Simulation summary

compound	symmetry	system	method	remark	result
FeAl	Pm$\bar{3}$m, #221	Os at the Fe position, 1 in 16	TM	-	near-Fermi-level density of states (DOS, window half-width ≈ 0.4 eV) 1.083 states/eV per atom; spin polarization near E$_F$ -66.54 %; total spin magnetic moment of the cell 11.04 μB; highest spin moment of any atom 0.919 μB
La5Co2Sn	Fmmm	-	DFT-r2SCAN	-	near-Fermi-level density of states (DOS, window half-width ≈ 0.4 eV) 0.915 states/eV per atom
SrAg$_2$GaSn	Imm2, #44	neutral vacancy on the Sr sublattice, 25-atom cell	r2SCAN+SOC	-	near-Fermi-level density of states (DOS, window half-width ≈ 0.4 eV) 0.368 states/eV per atom
AgZn$_2$GaO$_4$	I$\bar{4}$2m, #121	Mg at the Ag position, 1 in 4	DFT-PBEsol	-	near-Fermi-level density of states (DOS, window half-width ≈ 0.4 eV) 0.046 states/eV per atom
BaPd$_2$Sb$_2$	P4/nmm, #129	-	mBEEF	-	near-Fermi-level density of states (DOS, window half-width ≈ 0.4 eV) 0.503 states/eV per atom
Ca$_2$AgTeO$_6$	P1, #1	F at the O position (site 4 of 6), 1 in 18	DFT-PBEsol	-	near-Fermi-level density of states (DOS, window half-width ≈ 0.4 eV) 0.308 states/eV per atom
Ir$_6$Zn$_5$Ge	Cmmm, #65	-	DFT-HSE06	-	near-Fermi-level density of states (DOS, window half-width ≈ 0.4 eV) 0.245 states/eV per atom
normal spinel NiAl$_2$O$_4$	-	Sn at the Al position, 1 in 16	SCAN+rVV10	doubtful: the cells may be in different spin or electronic states, so their differences needn't come from the stated change	near-Fermi-level density of states (DOS, window half-width ≈ 0.4 eV) 0.165 states/eV per atom; highest spin moment of any atom 1.678 μB
Ni$_5$Ga$_2$Si	I4/mmm, #139	-	DFT-r2SCAN	doubtful: the average over energy may be far from the value at the Fermi level itself, and can even change the other way	near-Fermi-level density of states (DOS, window half-width ≈ 0.4 eV) 0.568 states/eV per atom
InGaB$_2$P$_4$	Amm2, #38	-	DFT-PBEsol	-	near-Fermi-level density of states (DOS, window half-width ≈ 0.4 eV) 0.045 states/eV per atom
A15 V$_3$Sn	-	In at the vanadium position, 1 in 24	DFT-PBEsol	-	near-Fermi-level density of states (DOS, window half-width ≈ 0.4 eV) 1.093 states/eV per atom
Mo2AsP	P-6m2	neutral P vacancy, 36-atom cell	DFT-HSE06	-	near-Fermi-level density of states (DOS, window half-width ≈ 0.4 eV) 0.441 states/eV per atom
Pt$_4$Cu$_3$Al	C2/m, #12	Co at the Pt position, 1 in 16	r2SCAN+rVV10	-	near-Fermi-level density of states (DOS, window half-width ≈ 0.4 eV) 0.405 states/eV per atom; spin polarization near E$_F$ -7.16 %; total spin magnetic moment of the cell 2.199 μB; highest spin moment of any atom 2.004 μB
Sn$_6$Ge$_9$Si	Cm, #8	-	DFT-PBEsol	doubtful: it relaxed to a cell whose proportions differ from the given one's by over 8%	near-Fermi-level density of states (DOS, window half-width ≈ 0.4 eV) 0.145 states/eV per atom
CaLaPd5P2	P4/mmm	Y substituting for La, 1 in 4	r2SCAN+SOC	-	near-Fermi-level density of states (DOS, window half-width ≈ 0.4 eV) 0.229 states/eV per atom
Sr$_2$Pt$_3$Sn	R$\bar{3}$m, #166	Ba at the Sr position, 1 in 8	r2SCAN+rVV10	-	near-Fermi-level density of states (DOS, window half-width ≈ 0.4 eV) 0.432 states/eV per atom
1T-ZrTe$_2$	P$\bar{3}$m1, #164	Ag at the Zr position, 1 in 9	DFT-HSE06	-	near-Fermi-level density of states (DOS, window half-width ≈ 0.4 eV) 0.297 states/eV per atom
Pt$_7$Al	Fm$\bar{3}$m, #225	neutral vacancy on the Pt sublattice (next to 2 Al and 10 Pt), 32-atom cell	rSCAN	-	near-Fermi-level density of states (DOS, window half-width ≈ 0.4 eV) 0.929 states/eV per atom
Ca3Pt4Ga4	I-42m	-	DFT-HSE06	-	near-Fermi-level density of states (DOS, window half-width ≈ 0.4 eV) 0.261 states/eV per atom
Ca3Cu7Ga2	C2/m	-	DFT-r2SCAN	-	near-Fermi-level density of states (DOS, window half-width ≈ 0.4 eV) 0.447 states/eV per atom
SnTe2	P63mc	-	DFT-HSE06	-	near-Fermi-level density of states (DOS, window half-width ≈ 0.4 eV) 0.312 states/eV per atom
Fe5Co3Pt8	Pm	-	EV93	-	near-Fermi-level density of states (DOS, window half-width ≈ 0.4 eV) 0.748 states/eV per atom; spin polarization near E$_F$ -52.87 %; highest spin moment of any atom 3.137 μB
PtSeTe	P3m1, #156	-	DFT (LDA)	-	near-Fermi-level density of states (DOS, window half-width ≈ 0.4 eV) 0.367 states/eV per atom
CaCu$_2$Al	R$\bar{3}$m, #166	-	DFT-PBEsol	-	near-Fermi-level density of states (DOS, window half-width ≈ 0.4 eV) 0.438 states/eV per atom